DFT results

According to harmonic transition-state theory on RPBE//rev-vdW-DF2, the surface reaction CH3CH(CH3)OH* → CH3C(CH3)OH* + H* over Ru(0001) at a Me-amd coverage of 3.1 per nm² (1.59 nm² cell, Me-amd: N,N'-dimethylacetamidinate) (remark: the barrier may be too high, as the path starts above the reactants' lowest state; may be too fast, as any rise to the separated fragments isn't counted; the reactant is unbound in this method, so this means little) has a log10 of the forward rate constant in s⁻¹ (200 °C) of -24.6, a log10 of the forward rate constant in s⁻¹ (300 °C) of -18.5 and a log10 of the forward rate constant in s⁻¹ (400 °C) of -14.1. At the harmonic transition-state theory on r2SCAN+rVV10//rev-vdW-DF2 level, the reaction NiCp(NO)* → Ni(cyclo[CCHCHCHCH])(NO)* + H* on Al/Ni-terminated NiAl(110) precovered with 12.8 Al per nm² (in-plane cell area 0.94 nm²) (remark: the same calculation in rev-vdW-DF2 missed its lab check on clean surfaces' barriers; the surface itself rearranges; the barrier may be too low, as DFT didn't follow the whole path; may be too fast, as any rise to the separated fragments isn't counted) shows a log10 of the forward rate constant in s⁻¹ (200 °C) of -3.3, a log10 of the forward rate constant in s⁻¹ (300 °C) of -0.5, a log10 of the forward rate constant in s⁻¹ (400 °C) of 1.4 and a log10 of the reaction probability per collision from the gas (300 °C) of 0.0.